At the DD-r²SCANH level, the francium lithium indium chloride Fr2LiInCl6 [Fm-3m, No. 225] shows a computed widest gap near the Fermi level of 6.014 eV and a computed gap between filled and empty levels of 6.014 eV.